Sn3Be3Se4Te2 (P3m1) by HSE06 -> formation enthalpy -0.38 eV atom⁻¹
TeAsCl (P3m1) by r²SCAN+D3(BJ) -> V/N 26.7 Å^3/atom